r2SCAN+rVV10 on rescaled PBEsol geometries gives cleavage through a sheet of Ir on Co sites in the (0001) plane of Co [P63/mmc] (4.78 Ir per nm² or 1 per 4 primitive cells of the plane, neutral cell, cut between atomic planes 1.98 Å apart) (remark: the same calculation in PBEsol missed its lab check) a change in the relaxed work of separation per Ir atom (its segregation energy from the crystal to the new surface, negative if it embrittles) of -0.16 eV and a relative change in the relaxed work of separation (from the pure crystal's) of -2.4 %.